Computed values

## bare (111)-oriented palladium surface, surface Pd atom (bonded to 9 Pd, and to C of the adsorbate; 0.1 Å above the adsorbate-free surface's top heavy atom; one of 4 alike) beside the adsorbed product of the step CoCp(CO)2 → Co(C5H5)(CO)* + CO*, coverage 0.95 per nm²
r²SCAN on r²SCAN+rVV10 geometries results
remark: may be in another magnetic state; the product may have lower forms
net Bader charge of the palladium atom in the ground state: 0.06 e
Bader charge of Pd with the core hole (hole charge included): 0.24 e
spread of the Pd 3d5/2 initial-state shifts across like atoms (highest minus lowest): 0.37 eV